[a collision-limit estimate on PBE0-D3(BJ)] gas-phase reaction Mo(CO)5(PH3) → Mo(CO)5 + PH3 (remark: not checked against measurements): upper limit of log10 k∞ (k∞ in s⁻¹) at 200 °C = 0.4, upper limit of log10 k∞ (k∞ in s⁻¹) at 300 °C = 3.3, upper limit of log10 k∞ (k∞ in s⁻¹) at 400 °C = 5.2
[r²SCAN+rVV10] isolated Mo adatom on Ag(100): energy change on exchange with a surface atom = -0.515 eV
[r²SCAN on HSE06 geometries] c-elemental silicon, indium substitutional adjacent to iron at an interstitial site (In_{Si}–Feᵢ), charge 0, spin 3/2, about C2v symmetry, nucleus: Si with 4 Si at 2.34 to 2.41 Å and 1 Fe at 2.78 Å, 2.78 Å from the atom with the most spin, mean of 4 alike: Voronoi spin population of the atom = -0.016 electrons
[r2SCAN] HfO₂:La,Nb (12.5 and 12.5 cat%, respectively) in the monoclinic P21/c phase, relaxed lattice parameters and positions (zero stress), one Hf₂₄La₄Nb₄O₆₄ SQS, no configurational averaging: mean static dielectric constant at fixed strain = 22.2, smallest principal component of the clamped static dielectric tensor = 17.4, intermediate principal value of the clamped static dielectric tensor = 22.5, highest principal static relative permittivity at constant strain = 26.8
[r²SCAN+rVV10] hydroxylated wurtzite-structure ZnO(0001) with 5.6 bridging OH per nm², following replacement of 1.8 OH per nm² with Br, cell area 1.08 nm² (remark: a rebuilt layer, which a real surface needn't reach; the polar slab has an unscreened field): highest occupied state of the slab's upper half relative to the vacuum level = -5.71 eV, lowest empty level of the top half of the slab, measured from vacuum = -4.05 eV
[B2GP-PLYP-D3(BJ)//ωB97X-D3(BJ)] gaseous FeCp(SiH3)(CO), name: carbonyl(cyclopentadienyl)(silyl)iron (remark: not checked against measurements; spin-contaminated; an electronic state is unsure): ionization energy without geometry relaxation = 8.26 eV
[PBE0-D3(BJ)//ωB97X-D3(BJ)] gas-phase dissociative ionization e⁻ + ZnEt(NHtBu) → Zn(NHtBu)⁺ + C2H5 + 2 e⁻ (remark: not checked against measurements): thermochemical threshold Eth(0 K) = 10.18 eV
[r2SCAN] w-Al₀.₆₇Sc₀.₃₃N:Ga with Ga at 8.33% of cation sites, (0001) film, 0% epitaxial strain, one Al₂₈Sc₁₆Ga₄N₄₈ SQS supercell (remark: not checked against measurements): unit-cell parameter a = 3.268 angstrom, c-axis lattice parameter = 5.038 angstrom